Computed values

According to DFT (PBEsol), Hf_Ca (7-fold site) in CaGe2 (space group P-3m1, no. 164) (1 in every 12 substituted) has a density of states within about 0.4 eV of the Fermi level of 0.296 states/eV per atom.